Computed values

* adsorbate-free Cu(111), surface Cu atom (bonded to 9 Cu, and to O of the adsorbate; 0.1 Å above the adsorbate-free surface's top heavy atom) beside intact adsorbed ethylene glycol, adsorption density 1.14 nm⁻²: PBEsol ΔSCF on r²SCAN+rVV10 geometries Cu 2p3/2 core-electron binding energy (CEBE) from EF on a scale anchored to one measured line 932.42 eV, Cu 2p3/2 chemical shift referenced to the substrate's own Cu 2p3/2 line -0.39 eV